Formula; Symmetry; Case; Functional; Result
Ge3HfPRh6; P-6m2; Sn_Ge, 1-in-9 replacement; r2SCAN+rVV10; density of states within about 0.4 eV of the Fermi level 0.441 states/eV per atom
(010) SSe3Zn4 surface; Cm; 3.9-Å-thick slab; SevenNet-0 (machine-learned potential); surface energy 0.26 J/m2